Computed values

| formula | system | functional | remark | result |
|---|---|---|---|---|
| the reaction Ir(CH2CHCH2)(CO)3* → Ir(CH2CHCH)(CO)3* + H* on Ir(111) | - | optB88-vdW//rev-vdW-DF2 | the same calculation in rev-vdW-DF2 missed its lab check; the barrier may be far too high, as the path may not begin at the reactant's lowest pose; it probably has a faster way to split | ETS − E(gas-phase reactant) -3.02 eV |
| reaction MoH2Cp2* → MoHCp2* + H* on Mo(111) | - | r2SCAN+rVV10//rev-vdW-DF2 | the same calculation in rev-vdW-DF2 missed its lab check; it probably has a faster way to split | ETS − E(gas-phase reactant) -5.75 eV |
| adsorbed C2H6 → adsorbed C2H5 + adsorbed H on η2-CuAl(001) with Al/Cu termination, lattice axes labelled so that b < c < a | - | RPBE//rev-vdW-DF2 | - | ETS − E(gas-phase reactant) 1.68 eV |
| the reaction Ru(CH2CHCHCH2)(PhEt)* → Ru(CH2CHCHCH)(PhEt)* + H* on Ru(0001) precovered with 10.1 H per nm² | 1.59 nm² cell, PhEt: ethylbenzene | rev-vdW-DF2 | this method missed its lab check on clean surfaces' barriers; the search may have missed a lower arrangement of the layer | ETS − E(gas-phase reactant) -2.20 eV; transition-state destabilisation relative to the clean surface, both energies referenced to the gas (positive = less stable) 0.86 eV |
| *CF2O → *CFO + *F over Rh(100) | - | RPBE//rev-vdW-DF2 | - | ETS − E(gas-phase reactant) 0.30 eV |
| the reaction Si3H8* → SiH3SiH2SiH2* + H* on Ni/Si-terminated NiSi(111) precovered with 1.9 Me-amd per nm² | 1.54 nm² cell, Me-amd: N,N'-dimethylacetamidinate | RPBE//rev-vdW-DF2 | the layer rearranges into a higher form than its reference, and a lower one may exist; the search may have missed a lower arrangement of the layer; the saddle is mainly another motion than the bond's breaking; a reactant or product has no intact minimum | ETS − E(gas-phase reactant) 0.62 eV |
| the reaction Si2Cl6* → 2 SiCl3* on Si-terminated tetragonal MoSi2(112) precovered with 9.7 O per nm² | 1.24 nm² cell | RPBE//rev-vdW-DF2 | the surface itself rearranges; counts from the reactant's rearranged layer; the top may be too high, as its layer is in a higher form than the reactant's; the search may have missed a lower arrangement of the layer; may include a further rebuilding of the surface; a lower path may have been missed; only an estimate, as no saddle converged | ETS − E(gas-phase reactant) 3.06 eV |
| Ta(CH3)3Cl2(ads) → Ta(CH3)2Cl2(ads) + CH3(ads) on Al3Ta(110) (Al termination, H precoverage 17.2 nm⁻²) | slab cell with a surface area of 1.4 nm² | RPBE//rev-vdW-DF2 | the surface itself rearranges; the layer rearranges into a higher form than its reference, and a lower one may exist; the search may have missed a lower arrangement of the layer; may include a further rebuilding of the surface; any barrier to entering the layer is left out; only an estimate, as no saddle converged; DFT didn't follow the whole path | ETS − E(gas-phase reactant) 1.79 eV |
| the reaction Cu(dmap)2* → Cu(CH3N(CH2)CH2CH(CH3)O)(dmap)* + H* on Al/Cu-terminated θ-CuAl2(101) | dmap: 1-dimethylamino-2-propoxide | RPBE//rev-vdW-DF2 | it probably has a faster way to split | ETS − E(gas-phase reactant) 0.08 eV |
| reaction Ni(CH2CHCH2)(Cp)* → Ni(CH2CHCH)(Cp)* + H* on Ni-terminated δ-Ni2Si(100) (axes b < a < c) precovered with 3.8 Cl per nm² | slab cell with a surface area of 1.05 nm² | r2SCAN+rVV10//rev-vdW-DF2 | the same calculation in rev-vdW-DF2 missed its lab check on clean surfaces' barriers; the barrier may be too high, as the path starts above the reactants' lowest state; the layer rearranges into a higher form than its reference, and a lower one may exist | ETS − E(gas-phase reactant) -2.11 eV |
| MoO2Br2* dissociation to MoOBr2* + O* on the (110) face of Si-terminated Mo3Si carrying 7.4 CH3 per nm² | slab cell with a surface area of 1.35 nm² | r2SCAN+rVV10//rev-vdW-DF2 | the same calculation in rev-vdW-DF2 missed its lab check on clean surfaces' barriers; the layer has a lower arrangement that the search missed; the layer rearranges into a higher form than its reference, and a lower one may exist | ETS − E(gas-phase reactant) -0.92 eV; transition-state destabilisation relative to the clean surface, both energies referenced to the gas (positive = less stable) 1.88 eV |
| reaction Sc(Me-amd)Cp2* → Sc(Me-amd)(Cp)* + (Cp)* on Al/Sc-terminated Al3Sc(111) precovered with 10.3 Sc per nm² | 2.03 nm² cell, Me-amd: N,N'-dimethylacetamidinate | r2SCAN+rVV10//rev-vdW-DF2 | the same calculation in rev-vdW-DF2 missed its lab check on clean surfaces' barriers; the path may rise further; only an estimate, as no saddle converged; the top lies below the separated reactants or products | ETS − E(gas-phase reactant) -4.23 eV |